DFT results

At the DFT-r2SCAN level, phosphorus in an interstitial position (Pᵢ) in β-yttrium fluoride shows a r_min(P–F), charge state q = +5 of 1.60 Å, a r_min(P–F), charge state q = +3 of 1.65 Å, a r_min(P–F), charge state q = +1 of 1.79 Å, a r_min(P–F), charge state q = 0 of 1.78 Å, a r_min(P–F), charge state q = -1 of 1.73 Å and a r_min(P–Y), charge state q = -3 of 2.73 Å.